Simulation summary

GGA-PBEsol run on wurtzite-type AlN containing Zr at 6.25% of cation sites and charge-balancing cation vacancies at 2.08% of cation sites, no applied stress, one SQS realization with cell contents Al44Zr3N48 finished: longitudinal wave velocity along the c axis at constant electric displacement = 9.84 km s⁻¹